DFT results

| compound | space group | case | functional | remark | surface energy [J/m²] |
|---|---|---|---|---|---|
| intermetallic Ti$_{5}$Co$_{6}$Ni(001) | #71 | 11.8 Å film | r2SCAN+rVV10 | doubtful: it includes the strain energy of another functional's geometry | 2.7 |
| intermetallic Zr$_{3}$NiCu$_{2}$Al$_{3}$(10$\bar{1}$0) | #189 | 22.5 Å film | DFT (r2SCAN) | - | 2.1 |
| titanium selenide (Ti$_{5}$Se$_{4}$) | #87 | (001) face, 5.1 Å film | PET-OMat-S (machine-learned potential) | - | 1.1 |
| MoPtNi2 | I4/mmm | (100) surface, 5.6 Å film | DFT (r2SCAN) | - | 2.6 |
| Ni3Sn4 | R-3m | (10-11) surface, 10.5 Å film | hybrid DFT (HSE06) | doubtful: it includes the strain energy of another functional's geometry | 1.0 |
| ZrIr6Al5 | Cmmm | (010) surface, 6.3 Å film | SCAN+rVV10 | doubtful: it includes the strain energy of another functional's geometry | 2.9 |
| intermetallic Sc$_{4}$Rh$_{5}$In(101) | #123 | 12.6 Å film | DFT-PBEsol | - | 2.2 |
| Zn2OS | I-42d | (110) surface, 5.2 Å film | SevenNet-0 (machine-learned potential) | - | 0.5 |
| Ga$_{2}$CuAsTe$_{2}$(100) | #119 | 4.2 Å film | r2SCAN+rVV10+SOC | doubtful: it includes the strain energy of another functional's geometry | 0.5 |
| InAl3P3As | Cm | (010) surface, 7.9 Å film | PET-MAD-S 1.6 (machine-learned potential) | - | 0.9 |
| intermetallic CoPt$_{2}$(110) | #141 | 6.7 Å film | DFT (r2SCAN) | - | 2.1 |
| Sc$_{2}$Se$_{2}$Te(100) | #71 | 7.8 Å film | DFT (LDA) | doubtful: it includes the strain energy of another functional's geometry | 0.9 |
| intermetallic Nb$_{6}$MoRu(100) | #139 | 6.8 Å film | hybrid DFT (HSE06) | doubtful: it includes the strain energy of another functional's geometry | 2.8 |
| HfSc$_{3}$C$_{2}$S$_{2}$(11$\bar{2}$0) | #156 | 6.8 Å film | HISS | doubtful: it includes the strain energy of another functional's geometry | 2.1 |
| K2HOBr | P21/m | (100) surface, 12.6 Å film | DFT (r2SCAN) | - | 0.2 |
| strontium lanthanum silver selenide (SrLaAgSe$_{3}$) | #11 | (100) face, 15.3 Å film | DFT (r2SCAN) | doubtful: it includes the strain energy of another functional's geometry | 0.7 |